DFT results

crystal & symmetry & case & theory & remark & result \\
\hline
Nb2CN & R-3m & -1.5% biaxial strain in the (0001) plane & PBEsol & - & electronic density of states near the Fermi level (within about 0.4 eV) 0.412 states/eV per atom; average in-plane normal stress (+ tensile, − compressive) -8.113 GPa \\
Hf₃W₃Zr₂C₄ & P3m1 & +3.6% biaxial strain in the (0001) plane, other dimensions held & PBEsol & - & electronic density of states near the Fermi level (within about 0.4 eV) 0.715 states/eV per atom; total energy per atom referenced to zero strain 46.22 meV atom⁻¹; average in-plane normal stress (+ tensile, − compressive) 13.34 GPa \\
Si₃P₄ & I4̄3d & - & PBE+D3(BJ) & - & electronic density of states near the Fermi level (within about 0.4 eV) 0.284 states/eV per atom \\
SrCaNi5Zn5 & Cmm2 & -3% uniaxial strain along [100] & PBE & - & electronic density of states near the Fermi level (within about 0.4 eV) 0.566 states/eV per atom; total energy per atom referenced to zero strain 5.001 meV atom⁻¹; uniaxial tensile stress (negative in compression) -3.222 GPa \\
Zr₆BSnSi & P6̄2m & - & PBEsol & doubtful & electronic density of states near the Fermi level (within about 0.4 eV) 0.728 states/eV per atom \\
CoAl & R-3m & spins alternating (10-11) planes & PBE & - & electronic density of states near the Fermi level (within about 0.4 eV) 1.087 states/eV per atom; maximum local spin moment 0.000 μ_B; relative energy (reference: run with ferromagnetic initial moments) 19.98 meV per Co atom \\
rhombohedral elemental antimony & R3̄m & - & WC & doubtful & electronic density of states near the Fermi level (within about 0.4 eV) 0.196 states/eV per atom \\
FeCu₃Co₄Mn₄Ni₄ & I4mm & at 10 GPa & PBE & - & electronic density of states near the Fermi level (within about 0.4 eV) 0.907 states/eV per atom; electron spin polarization in an energy window around E_F 11.14 %; maximum local spin moment 2.757 μ_B \\
HfZr3Ti2N6 & Cm & - & r²SCAN & - & electronic density of states near the Fermi level (within about 0.4 eV) 0.377 states/eV per atom \\
Ga₈NAs₄Sb₃ & P3m1 & - & PBEsol & - & electronic density of states near the Fermi level (within about 0.4 eV) 0.116 states/eV per atom \\
HfRu₃AlN₃ & P6̄m2 & - & r²SCAN & - & electronic density of states near the Fermi level (within about 0.4 eV) 0.447 states/eV per atom \\
LaFe4P12 & Im-3 & -2.4% uniaxial strain along [111] & PBE & - & electronic density of states near the Fermi level (within about 0.4 eV) 0.303 states/eV per atom; total energy per atom referenced to zero strain 7.298 meV atom⁻¹; uniaxial tensile stress (negative in compression) -6.867 GPa \\